Calculated properties

compound & system & method & remark & result \\
\hline
amorphous TiO2 with 4.1 OH per 100 Å² of surface & reaction O-H* + butanal → O-(butanal·H)*, 1.46 nm² cell, gas at 10 Pa & transition-state theory on rev-vdW-DF2//r2SCAN+rVV10 & this method missed its lab check on sticking probabilities; one patch of a glass that a learned potential made; the product can fall back, so it assumes a further step that takes 1 s & log10 of the net rate per site in s⁻¹, ignoring competing reactions (150 °C) -6.5; log10 of the net rate per site in s⁻¹, ignoring competing reactions (250 °C) -8.0; log10 of the net rate per site in s⁻¹, ignoring competing reactions (350 °C) -9.0; log10 of the net rate per site in s⁻¹, ignoring competing reactions (450 °C) -9.7 \\
freestanding (001)-oriented tetragonal ZrO2 (P42/nmc) thin film with a thickness of 6 cation layers & indexed on a 3.6 × 3.6 × 5.2 Å cell, with 3 H2O taken up on each face per 26 Å² cell & r2SCAN+rVV10 & not checked against measurements; the film left that phase as it relaxed, and what it became depends on the search & excess energy per surface area (mean of both faces, relative to the crystal and free H2O at 0 K) -0.545 J/m²; energy relative to the bulk monoclinic (P21/c) phase and free H2O at 0 K -85.7 meV per cation \\
an adatom of P on free-standing monolayer 2H-MoTe2 & - & hybrid DFT (HSE06) & the spin is unsure; such sites, shapes and spins missed their lab check & net spin moment (charge +1) 2 μB \\
(11-24)[1-100] symmetric tilt grain boundary in AlB2-type TiB2 & - & DFT (PBEsol) & not checked against measurements; a lower structure may exist; the cut leaves faces that lie above the crystal's plain ones & work of separation 5.40 J/m² \\
gaseous Ge(OEt)3⁺ & singlet, cation of: triethoxogermanium & ωB97X-D3(BJ) & - & zero-point energy 5.822 eV \\
MnCl2(10-14) & reaction Mn(CO)* + 2 Cl* → Mn vacancy + MnCl2(CO)(g) at a top Mn atom (originally bonded to 5 Cl), 1.58 nm² cell & r2SCAN+rVV10 & not checked against measurements & desorption energy of the etch product 2.84 eV \\
reaction tmm* + O* → CH2C(CH)CH2* + OH* on Ru(10-15) & tmm: trimethylenemethane & r2SCAN+rVV10//rev-vdW-DF2 & not checked against measurements & reaction energy (each species adsorbed separately) 0.01 eV \\
the reaction CH2CCH* → CH2C* + CH* on Si/Ti-terminated C54-TiSi2(131) (axes a < b < c) & - & rev-vdW-DF2 & not checked against measurements & reaction energy (each species adsorbed separately) 0.05 eV \\
Pca2₁ HfO2 with Ce on 12.5% of cation sites, the dopants filling neighbouring cation planes one after another along b & stress-free, Hf28Ce4O64 cell, uniform polarization reversal with the polar and spacer layers swapping roles & DFT (r2SCAN) & the same calculation in r2SCAN+rVV10 missed its lab check; another path to the same state is lower; real films switch at far lower fields & intrinsic coercive field from the path's steepest slope (forward) 12.5 MV/cm; intrinsic coercive field from the path's steepest slope (backward) 12.6 MV/cm \\
CCHCH2CC adsorbed on Ir(111) & - & rev-vdW-DF2 & - & shortest bond from adsorbate C to surface Ir 1.92 Å; longest C-C bond length within the adsorbate 1.53 Å; longest C-H bond length within the adsorbate 1.11 Å \\
an O vacancy near the interface of Al2O3 on 4H-SiC(0001) & 2.9 Å into the amorphous Al2O3 from interface 1, the Si face, (0001), of 4H-SiC against Al2O3, at a site bonded to 3 Al & hybrid DFT (HSE06) & one site in one model & net spin moment (charge state 0) 0.00 μB; shortest distance across the vacancy, Al-Al (charge state 0) 2.74 Å \\
hexafluoroacetylacetone (enol) adsorbed on fluorinated wurtzite ZnO(10-10), with 11.9 F per nm² & coverage 0.75 per nm², intact & r2SCAN+rVV10 & the surface is metastable, as it has a lower form; at best metastable, as a reacted form is lower in r2SCAN+rVV10; a bond of the surface opens & net Bader charge on the adsorbate 0.04 e; vacuum level shift on adsorption -0.86 eV \\
acetylacetone (enol) adsorbed on bare β-Si3N4(0001) & coverage 0.67 per nm², intact & rev-vdW-DF2//r2SCAN+rVV10 & not checked against measurements; the surface is metastable, as it has a lower form; at best metastable, as a reacted form is lower in r2SCAN+rVV10 & adsorption energy (negative if bound) -3.50 eV \\
gas-phase reaction P(OEt)3 → PH(OEt)2 + MeCHO & - & r2SCAN-D4//PBE0-D3(BJ) & not checked against measurements & activation enthalpy at 298 K (one step) 233.8 kJ/mol \\
H loss from Ta(CH3O)3(NH3)* to give Ta(CH3O)3(NH2)* and H* on the N-terminated (10-11) facet of epsilon-TaN & - & harmonic transition-state theory on RPBE//rev-vdW-DF2 & - & log10 of the forward rate constant in s⁻¹ (200 °C) 13.0; log10 of the forward rate constant in s⁻¹ (300 °C) 13.1; log10 of the forward rate constant in s⁻¹ (400 °C) 13.1; log10 of the backward rate constant in s⁻¹ (300 °C, per site at unit coverages) -4.8 \\
amorphous In-Ga-Zn-O (In:Ga:Zn = 4:2:3) & Zn atom (bonded to 5 O at 2.00 to 2.26 Å), defect-free, quenched sample 5 & LAK on r2SCAN geometries & such values missed their lab check; a learned potential made the glass & quadrupole coupling C_Q of ⁶⁷Zn 21.5 MHz \\